First-principles data

Q: What does r2SCAN give for ordered In0.2Al0.8As0.2Sb0.8 in No. 160 (-1.5% uniaxial strain along [11-20]) (remark: without LO-TO splitting)?
A: The top zone-centre optical mode is 356 cm-1.

Q: What does HSE06+D3 give for Sr2TeBr2 in No. 166 (+1.5% uniaxial strain along [0001]) (remark: without LO-TO splitting)?
A: The top zone-centre optical mode is 160 cm-1.

Q: What does r2SCAN give for LuNi4Sn in No. 65 (remark: without LO-TO splitting)?
A: The top zone-centre optical mode is 329 cm-1.

Task: estimate the BLYP result for BaAg2Sn3 in No. 191 (remark: without LO-TO splitting).
Answer: top zone-centre optical mode 138 cm-1

Q: What does PBEsol give for ZnPbHg2SeTe3 in Pmm2 (remark: without LO-TO splitting)?
A: The top zone-centre optical mode is 199 cm-1.

Q: What does HSE06 give for Zr2FeHg in P4/mmm (remark: doubtful: it relaxed to a cell whose proportions differ from the given one's by over 8%; without LO-TO splitting)?
A: The top zone-centre optical mode is 185 cm-1.

Task: estimate the PBEsol result for AgGaSe2O8 in No. 12 (remark: without LO-TO splitting).
Answer: top zone-centre optical mode 915 cm-1

Q: What does r2SCAN give for ordered Ga0.5Al0.5O in No. 166 (-1.2% uniaxial strain along [1-100]) (remark: without LO-TO splitting)?
A: The top zone-centre optical mode is 730 cm-1.

Task: estimate the r2SCAN result for Ag4SnSb in No. 123 (remark: without LO-TO splitting).
Answer: top zone-centre optical mode 148 cm-1

Task: estimate the PBEsol result for PtCuAl6 in No. 123 (remark: without LO-TO splitting).
Answer: top zone-centre optical mode 349 cm-1

Task: estimate the LDA result for PbSnSeS in Pmm2 (+3% biaxial strain in the (100) plane) (remark: without LO-TO splitting).
Answer: top zone-centre optical mode 203 cm-1

Q: What does PBEsol give for Ga2PN in P4/mmm (-1.2% biaxial strain in the (001) plane) (remark: without LO-TO splitting)?
A: The top zone-centre optical mode is 374 cm-1.

Q: What does PET-OMat-S (machine-learned potential) give for LiNbRhGa in No. 216 (remark: without LO-TO splitting)?
A: The top zone-centre optical mode is 420 cm-1.

Q: What does PBEsol give for ordered Ga0.5Al1.5PBi in No. 160 (-0.75% biaxial strain in the (0001) plane) (remark: without LO-TO splitting)?
A: The top zone-centre optical mode is 415 cm-1.

Q: What does HSE06 give for Ta4Au in No. 69 (remark: without LO-TO splitting)?
A: The top zone-centre optical mode is 163 cm-1.

Task: estimate the r2SCAN result for TaSi in No. 109 (remark: without LO-TO splitting).
Answer: top zone-centre optical mode 385 cm-1